With DFT-r2SCAN, we obtain for Ti5WRu4 (P4/mmm) a volume of 14.7 A^3/atom.

With PBEsol+D3(BJ), we obtain for CdAu5P (P4/mmm) a density of states within about 0.2 eV of the Fermi energy of 0.351 states/eV per atom.

Calculations on Al3NiRu (P3m1) with DFT (LDA) yield a volume of 14.2 A^3/atom.

With DFT-HSE06, we obtain for Al6C3N2 (R-3m) (+1% uniaxial strain along [1-100]) a calculated minimum direct energy gap of 1.189 eV.

Calculations on C10H2CuF12O4 (P-1) (at 4 GPa) with DD-r2SCANH yield a maximum local spin moment of 0.797 μB.

Calculations on Na2MnTeO6 (R3) (spins ferromagnetic) with vdW-DF-cx yield a magnetization M of 0.30 μ_B/atom.

With MGGAC, we obtain for C2H4Bi4 (Cc) a calculated energy gap of 0.86 eV.

Calculations on AgRu (P4/mmm) (on the lattice of AgCu) with DFT-PBEsol yield an average nearest-neighbor distance ⟨d_NN⟩ of 2.677 angstrom and a ⟨d_NN⟩ (Ru site, 12-fold coordination) of 2.712 angstrom.

Calculations on Rb2NaNbO4 (I-42m) with SevenNet-0+D3(BJ) (machine-learned potential) (remark: without LO-TO splitting) yield a highest Γ-point phonon frequency of 790 1/cm.

With rev-vdW-DF2, we obtain for ruthenium tetroxide (C2/c) (-1% biaxial strain in the (001) plane) an energy difference ΔE with respect to the unstrained lattice of 0.507 meV per atom and an average in-plane stress (σ_xx + σ_yy)/2 (tensile > 0) of -0.317 GPa.

With HSE06+D3, we obtain for CS2 (P42/mnm) a calculated energy gap of 4.06 eV.

Calculations on MgCu2SiSSe3 (Cm) with WC (remark: doubtful: it includes the strain energy of another functional's geometry) yield an enthalpy of formation of -0.53 eV/atom.

Calculations on CrN (P63/mmc) (-3% uniaxial strain along [1-100]) with MACE-MPA-0 (machine-learned potential) yield an energy difference ΔE with respect to the unstrained lattice of 6.968 meV per atom and a uniaxial tensile stress (negative in compression) of -10.00 GPa.

Calculations on Zr2Zn3Al3 (Pmmm) (+0.75% biaxial strain in the (100) plane) with DFT-r2SCAN yield a density of states within about 0.2 eV of the Fermi energy of 0.283 states/eV per atom, an energy difference ΔE with respect to the unstrained lattice of 1.247 meV per atom and an average in-plane stress (σ_xx + σ_yy)/2 (tensile > 0) of 1.700 GPa.

Calculations on GaAlN2 (C2/m) with DFT-PBEsol yield a m_h* (harmonic average over directions) of 0.293 m₀, a Hill-averaged shear modulus G_H of 85.81 GPa, a Hill-averaged Young's modulus of 216.7 GPa, a ν (Hill average) of 0.263 and a polycrystalline P-wave velocity of 7.753 km s⁻¹.

Calculations on Co6Sn5Al (Cmmm) (+2.4% biaxial strain in the (010) plane) with DFT-HSE06 yield a calculated energy gap of 0.00 eV.